Simulation summary

Within GGA-PBEsol, Sr$_2$Ni$_2$SnSi$_3$ (Cm) is found to have a volume of 19.2 A^3/atom.
Within r2SCAN+D3(BJ), a Sb-on-S substitution (next to 1 Pt and 2 Zr) in ZrPt$_2$S$_2$Se$_4$ (Cm) (25% Sb) is found to have an a of 18.73 angstrom, a unit-cell parameter b of 3.673 angstrom, a c-axis lattice parameter of 5.782 angstrom, an average bond length at the dopant site (3 nearest neighbors) of 2.868 angstrom and an atomic volume change ΔΩ/Ω$_0$ of 1.076 %.
Within DFT-LDA, the (010) surface of MgCdSeTe (Cc) (17.6 Å film) (remark: doubtful: it includes the strain energy of another functional's geometry) is found to have a γ$_{surf}$ of 0.40 J m-2.
Fr$_2$RbNbTe$_4$(100) surface (I$\bar{4}$2m) (9.2 Å film) was studied in BEEF-vdW (remark: doubtful: the cells may differ in a second way, such as a distortion that only some of them made, so their differences needn't come from the stated change), where its calculated minimum direct band gap equals 1.252 eV.
Within MS-PBEl, MoCr(110) surface (Pm$\bar{3}$m) (10.5 Å film) is found to have an average DOS within approximately ±0.2 eV of the Fermi level of 0.822 states/eV per atom.
Within M06-SX, a neutral Pt-on-S antisite (site 3 of 6) in Nb2Pt3S6Se4 (P3m1) (45-atom cell) is found to have an average DOS within approximately ±0.4 eV of the Fermi level of 0.205 states/eV per atom.
Within GGA-PBEsol, V$_2$Al$_3$ (P4$_1$32) is found to have an enthalpy of formation of -0.14 eV/atom.
Within HSE, MgPbSnSe3 (P3m1) is found to have a conduction-band effective mass of 0.24 m_0.
Within GGA-PBEsol, a Co-on-Pt substitution in HfRuPtSi$_2$ (I$\bar{4}$m2) (1 in 5) is found to have an average DOS within approximately ±0.4 eV of the Fermi level of 0.378 states/eV per atom.
Sc$_2$PAs(11$\bar{2}$0) surface (R$\bar{3}$m) (7.5 Å film) was studied in HISS (remark: doubtful: it includes the strain energy of another functional's geometry), where its γ$_{surf}$ equals 1.56 J m-2.
Within HSE, Pt$_2$Ag$_3$(10$\bar{1}$1) surface (R$\bar{3}$m) (7.2 Å film) (remark: doubtful: it includes the strain energy of another functional's geometry) is found to have a γ$_{surf}$ of 1.34 J m-2.
Within MS-B86bl, a (100) slab of HfPt$_2$Cu (about 8 Å thick ({110} on the underlying tetragonal axes), with Li for the outermost Cu) is found to have a workfunction of 4.12 eV.
Ba$_6$Pt$_2$Au(10$\bar{1}$0) surface (P$\bar{3}$1m) (6.8 Å film) was studied in WC, where its average DOS within approximately ±0.2 eV of the Fermi level equals 0.513 states/eV per atom.
A Ga-on-Cd substitution (site 1 of 2) in MgCdTe$_2$ (P1) (1 in 8) was studied in r²SCAN, where its substitutional energy equals 1.29 eV.
Within r2SCAN+rVV10, Cl substituting for S (4-fold site) in SnS (Amm2) (1 in 12) is found to have an a of 3.927 angstrom, a unit-cell parameter b of 9.448 angstrom, a c-axis lattice parameter of 8.278 angstrom, an average bond length at the dopant site (4 nearest neighbors) of 2.892 angstrom and an atomic volume change ΔΩ/Ω$_0$ of -0.060 %.
Sc$_4$RhNi$_2$ (R$\bar{3}$m) was studied in GGA-PBEsol, where its second-order elastic constant C$_{33}$ equals 137.3 GPa, its second-order elastic constant C$_{44}$ equals 58.38 GPa, its Hill-averaged Poisson ratio equals 0.306, its longitudinal acoustic velocity (polycrystalline average) equals 5.391 km/s, its S-wave velocity of the polycrystalline material equals 2.848 km/s and its Debye temperature from elastic wave velocities equals 366.1 K.
Sn6PbGeSi4 (C222) was studied in PET-OMat-S (machine-learned potential), where its B$_0$ equals 45 GPa.
Within HSE, a neutral Se-on-Te antisite (site 2 of 2) in Pt$_2$S$_2$SeTe (Cm) (36-atom cell) (remark: doubtful: the average over energy may be far from the value at the Fermi level itself, and can even change the other way) is found to have an average DOS within approximately ±0.4 eV of the Fermi level of 0.074 states/eV per atom.
RbCaBrI$_2$(010) surface (P2$_1$/m) (9.2 Å film) was studied in HISS, where its calculated VBM–CBM gap equals 4.96 eV.
Si3GeC2 (Cmc21) was studied in r²SCAN, where its mean interatomic distance between germanium and its 4 nearest neighbouring atoms equals 2.328 angstrom.
Within BEEF-vdW, Pd$_3$AuZn$_4$(110) surface (P4/mmm) (10.2 Å film) (remark: doubtful) is found to have an average DOS within approximately ±0.2 eV of the Fermi level of 0.313 states/eV per atom.
Within GGA-PBEsol, I substituting for Te in Y3SnTe2 (Immm) (5.56% I) is found to have an average DOS within approximately ±0.4 eV of the Fermi level of 0.375 states/eV per atom.
Within GGA-PBEsol, monoclinic hafnium(IV) oxide(100) surface (P2$_1$/c) (10.0 Å film) is found to have a γ$_{surf}$ of 1.78 J m-2.
A neutral In-on-Al antisite (next to 4 As) in In$_2$Al$_3$PAs$_4$ (I$\bar{4}$m2) (30-atom cell, from the pure elements) was studied in r2SCAN+D3(BJ)-ATM (remark: doubtful: it includes the strain energy of another functional's geometry), where its E$_{form}$ equals 0.48 eV.
Within HSE, Cd$_2$SiGeP$_2$As$_2$ (P1) is found to have a ΔH$_{mix}$ relative to CdSiPAs (Cc) and CdGePAs (Cc) of 0.082 meV per atom.
Within HSE, Fe$_2$Co$_2$PtNi(10$\bar{1}$0) surface (P$\bar{3}$m1) (14.0 Å film) is found to have a maximum site-projected spin moment of 3.457 μ_B.
Within GGA-PBEsol, MoNi$_5$ (F$\bar{4}$3m) is found to have an enthalpy of formation of -0.01 eV/atom.
MoWPt$_4$Si$_6$ (Pm) was studied in GGA-PBEsol, where its enthalpy of formation equals -0.64 eV/atom.
YScCSe (P6$_3$mc) was studied in r²SCAN, where its volume equals 18.3 A^3/atom.
Within GGA-PBEsol, a (001) slab of Ti$_2$TaNb$_8$ (about 12 Å thick (on the ordered crystal's own axes), with Zr for the outermost Nb) is found to have an average nearest-neighbor distance of 2.715 angstrom, a thickness between the outermost atoms of 11.63 angstrom and a substituent–host NN distance in the slab of 2.804 angstrom.
Within r²SCAN, a Ta-on-Sn substitution (site 1 of 2) in TiSn$_2$PtSe$_8$ (P3m1) (1 in 6) (remark: doubtful: it includes the strain energy of another functional's geometry) is found to have a substitutional energy of -1.26 eV.
Sc$_2$PtPd(110) surface (Fm$\bar{3}$m) (13.8 Å film) was studied in r2SCAN+SOC (remark: doubtful: it includes the strain energy of another functional's geometry), where its γ$_{surf}$ equals 1.31 J m-2.